Computed values

We ran LAK on r2SCAN geometries on an O atom (bonded to 3 Ga; 2.02 Å from the defect) at interstitial H (charge +1; as a hydroxyl; nearest metals Ga at 2.4 Å, Ga at 2.5 Å, Ga at 2.7 Å, Ga at 2.7 Å and In at 3.5 Å) in amorphous In-Ga mixed oxide with a molar In-to-Ga ratio of 1:5 (remark: such values missed their lab check; a learned potential made the glass; includes a lasting rearrangement of the glass) and found that its oxygen-17 quadrupolar coupling C_Q is 4.47 MHz.
We ran r2SCAN+rVV10 on the band of the Hf-N stretch of N bonded to two C and Hf (mixed with the rock of CH3 bonded to C; rock of CH3 bonded to N; the higher in wavenumber of 2 such; 2 modes per cell) at the reacting site after the step N-H* + Hf(NEtMe)4 → N-Hf(NEtMe)3* + HNEtMe on α-cristobalite SiO2(101) with 4.9 NH2 per nm² (1.6 nm² cell) (remark: not checked against measurements; one of several forms of this termination; the product may have lower forms) and found that its infrared band strength per cell for out-of-plane polarisation is 6.6 km/mol.
We ran r2SCAN+rVV10 on r2SCAN geometries on one impact of a neutral 35 eV Ar atom on fluorinated monoclinic HfO2(-111), with 18.3 F per nm² (incident along the normal, aimed at a point 0.1 Å from the highest atom, which is F, on a line that passes 0.08 Å from F 1.8 Å above the top and 0.69 Å from Hf at the top, slab at 0 K, at the moment of the greatest force on the projectile) (remark: not checked against measurements; one trajectory, not a mean) and found that its PE vs. resting slab + distant projectile is 16.41 eV.
When the H$_2$O$_2$-induced oxidation in water of the Ge–Sn linkage in a GeF$_3$–SnH$_3$ cluster representing GeSn (3 additional explicit water molecules, 1 M etchant, stepwise oxidation) is calculated with ωB97M-V/SMD//B3LYP-D4 (remark: this method missed its lab check), the electronic energy of the fourth transition state relative to the separated reactants (Ge-O forms and O-O breaks) is 50.2 kJ/mol.
We ran r2SCAN+rVV10 on the band of the C-O stretch of O bonded to C and Rh (one mode per cell) at the reacting site after the step CoCp(CO)2 → Co(C5H5)(CO)* + CO* on adsorbate-free Rh(111) (1.0 nm² surface cell) (remark: such values missed their lab check in r2SCAN+rVV10; the product may have lower forms) and found that its harmonic frequency is 1485 cm-1 and its vibrational wavenumber in the harmonic approximation with hydrogen exchanged for deuterium is 1485 cm-1.
When a single V adatom on bare NiSi(010), in the setting Pnma, whose b is the shortest axis is calculated with rev-vdW-DF2 (remark: the same calculation in r2SCAN+rVV10 missed its lab check on barriers; the adatom is metastable, as it's lower once it enters or rearranges the surface; probably depends on the cell's size; functionals disagree on its spin; the thin slab distorts; the surface is metastable, as it has a lower form), the lowest hopping diffusion barrier is 1.438 eV and the surface migration energy by the hopping mechanism, second easiest direction is 1.968 eV.
We ran LDA on rock salt GaN with Be on 16.7% of the cation sites and Si on 16.7% of the cation sites (stress-free, one quasi-random Ga32Be8Si8N48 cell) (remark: not checked against measurements) and found that its unit-cell parameter a is 4.113 angstrom.
We ran LAK on r2SCAN geometries on an O atom (neighbours Zn at 1.89 Å (which has 2 O), Zn at 1.92 Å (4 O), Zn at 1.95 Å (4 O); 2.8 Å from the defect) at an O vacancy (charge 0; the missing O was bonded to 4 Zn; nearest metals Zn at 1.4 Å, Zn at 1.4 Å, Zn at 1.7 Å, Zn at 3.1 Å and Zn at 3.4 Å) in amorphous Ga-Zn oxide (Ga:Zn = 1:2) (remark: such values missed their lab check; a learned potential made the glass; the sign means little, as η is near 1) and found that its oxygen-17 quadrupolar coupling C_Q is 3.84 MHz and its quadrupole asymmetry parameter η is 0.91.
When the etch step (*Si)SiF3 + Br(g) → *Si• + SiBrF3(g) (Br• breaking the last Si-Si back bond; once the site has reacted with 2 F2) on Si(110) with one F on each top Si atom (1.25 nm² supercell) is calculated with r2SCAN+rVV10 (remark: not checked against measurements; without the halogen atom's spin-orbit coupling), the energy of adsorption before the reaction step (negative if bound) is -0.16 eV, the ΔE (separated reactants → separated products) is -2.61 eV and the E(adsorbed products) − E(separated reactants) is -3.00 eV.
We ran RPBE on an As dangling bond (backed by one As, one Ga and one In) near the interface of Al2O3 on As-terminated In0.5Ga0.5As(001) (1.4 Å into the In0.5Ga0.5As from interface 2, the lower As-terminated (001) face of In0.5Ga0.5As against Al2O3, total charge 0, reaction: among the atoms of As• + H2S, a step that forms As-S) (remark: one path at one site in one model; a more direct path may be much lower; a doubtful saddle; no saddle lies above both ends; not checked against measurements) and found that its reverse energy barrier is 0.32 eV.
When an ordered alloy with Mg on 1 of 16 Ru sites in Ru (P6$_3$/mmc) (cell formula Ru$_{15}$Mg, SG P-6m2, charge 0, tensile axis [0001], other σ$_{ij}$ = 0) is calculated with r2SCAN (remark: not checked against measurements; run without spin, though a magnetic state lies lower at the highest stress; earlier instabilities weren't tested; the pure host has one before its peak), the ideal tensile strength σ$_{ideal}$ at the first Cauchy stress maximum is 30.9 GPa, the critical engineering strain ε$_c$ at peak tensile stress is 15 % and the Δσ$_{ideal}$/σ$_{ideal}$(pure host) is -32.0 %.
We ran optB88-vdW//rev-vdW-DF2 on MoH2Cp2 adsorbed on Mo(321) precovered with 10.8 O per nm² (supercell area of 1.67 nm²) (remark: the same calculation in rev-vdW-DF2 missed its lab check on clean surfaces; an adsorbate's ring lies on the surface, and has nearly left its metal; an adsorbed state may be short-lived; it may split as it lands) and found that its adsorption energy (negative values indicate binding) is -1.40 eV and its change in E$_{ads}$ with respect to the pristine surface (positive = less strongly bound) is 2.92 eV.
We ran LAK on r2SCAN geometries on an H atom (neighbours In at 1.89 Å (which has 4 O), In at 2.06 Å (5 O), In at 2.20 Å (5 O); nearest O at 2.48 and 2.66 Å) at an O vacancy holding one H (charge 0; as H on metal; the missing O was bonded to 4 In; nearest metals In at 2.1 Å, In at 2.1 Å, In at 2.1 Å, In at 2.6 Å and In at 2.9 Å) in amorphous In-Ga-Zn oxide (In:Ga:Zn = 3:2:1) (remark: not checked against measurements; a learned potential made the glass; it may ionize in a larger cell; this form is never the stable one in HSE06) and found that its isotropic ¹H HFCC is 20.8 MHz, its ¹H hyperfine interaction along the principal axis of weakest coupling is 18.2 MHz, its second-strongest principal hyperfine coupling to the hydrogen-1 nucleus is 18.6 MHz and its ¹H hyperfine interaction along the principal axis of strongest coupling is 25.6 MHz.
When Te-doped InAlP$_2$ (P4̅m2), 3.12% Te_P, 6.8×10²⁰ cm⁻³ (non-SOC calculation, ordered alloy host at its undoped r2SCAN lattice constants, periodic neutral impurity array) is calculated with HSE06 on r2SCAN geometries (remark: not checked against measurements), the energy of the conduction valley at 0.21 of the way from Γ to Z relative to the band edge in the undoped host is 0.135 eV, the Δ(E$_{valley}$ − E$_{CBM}$) on doping for the conduction valley at fraction 0.21 from Γ toward Z is 0.032 eV, the energy of the R conduction valley above the CBM, undoped host is 0.323 eV and the doping-induced change in the R conduction-valley energy relative to the CBM is 0.054 eV.
When the etch step (*Ge)3Ge(NH2) + HF(g) → (*Ge)2GeF(NH2) + *GeH (HF breaking the Ge-Ge back bond) on Ge(111) with one H on each top Ge atom (1.25 nm² supercell) is calculated with HSE06-D3(BJ)//r2SCAN+rVV10 (remark: not checked against measurements), the energy of adsorption before the reaction step (negative if bound) is -0.63 eV and the E(product) − E(separated reactants) is 0.60 eV.
We ran r2SCAN+rVV10 on an O atom (in a molecule with no bond to the surface; bonded to C; one of 3 alike) of intact adsorbed tricarbonyl(2,3-dimethylbutadiene)ruthenium on hydroxylated α-Al$_2$O$_3$(0001) termination with 15.3 μ-OH/nm² (coverage 0.73 × 10¹⁴ cm⁻²) and found that its bonded O–C distance is 1.15 angstrom and its vertical distance above the highest heavy atom of the adsorbate-free surface is 6.6 angstrom.
We ran r2SCAN with semicore states on a Ga atom (bonded to 4 O at 1.82 to 1.91 Å) in amorphous In-Ga mixed oxide with a molar In-to-Ga ratio of 2:1 (defect-free, melt-quenched sample 8) (remark: such values missed their lab check; a learned potential made the glass) and found that its nuclear quadrupole coupling constant C_Q of ⁷¹Ga is 19.1 MHz.
We ran r2SCAN on a He interstitial in Co1 Si1 (P2$_1$3) (a further low-energy site, He surrounded by 3 Si and 4 Co, offset 1.66 Å from the closest undisplaced Si position) (remark: not checked against measurements) and found that its E − E$_{ref}$ (no ZPE, ref. = most stable site in r2SCAN, with He adjacent to 2 Co + 1 Si) is 0.02 eV.
We ran PBEsol on planar-constrained hexagonal h-AlN with 16.7% of the cations replaced by Mg and 16.7% by Ti (on a wurtzite-phase (0001) template at 0% epitaxial strain, single quasirandom Al$_{32}$Mg$_8$Ti$_8$N$_{48}$ supercell) (remark: not checked against measurements) and found that its unit-cell parameter a is 3.193 angstrom and its unit-cell edge c is 4.398 angstrom.
We ran RPBE//rev-vdW-DF2 on the reaction CN* → C* + N* on Al/Cu-terminated θ-CuAl2(101) (remark: not checked against measurements; the surface itself rearranges) and found that its Δ$_r$E for separately adsorbed species is -0.15 eV.
When the etch step *NH + HI(g) → I (on 1 Al) + *NH-H (HI splitting its H-I bond) on AlN(10-10), with one F on each top Al and one H on each top N (0.93 nm² cell) is calculated with r2SCAN+rVV10, the change in outward dipole moment per cell from the initial surface to the adsorbed products is -0.08 e Å.
When wurtzite-type AlN with calcium substituted on 8.33% and hafnium on 8.33% of the cation sites ((0001) film, 0% biaxial strain, Al$_{40}$Ca$_4$Hf$_4$N$_{48}$ SQS cell, homogeneous polarization switching via the h-BN-like structure) is calculated with r2SCAN (remark: the same calculation in r2SCAN+rVV10 missed its lab check; real films switch at far lower fields), the intrinsic switching field from the maximum slope of the energy path, forward is 31.7 MV/cm and the intrinsic switching field from the maximum slope of the energy path, backward is 30.1 MV/cm.
When a Tc atom occupying a Zr lattice site in monoclinic ZrO$_2$ (P2$_1$/c) (total magnetization (μB): 2 for q = +1, 3 for q = 0) is calculated with r2SCAN (remark: the host also self-traps holes; such barriers missed their lab check, and real ones can be far lower), the Marcus barrier for hole capture in charge state 0 is 0.01 eV.
When an O–P defect pair (O$_{Se}$–P$_{Se}$) in 2H-WSe$_2$ (P6$_3$/mmc) (2H polytype, at the measured lattice, charge -1, C3v symmetry, local vibrational mode: the 3rd highest of 5) is calculated with r2SCAN, the Δω$_{harm}$ (¹⁶O → ¹⁸O at the defect O) is -1.3 cm-1.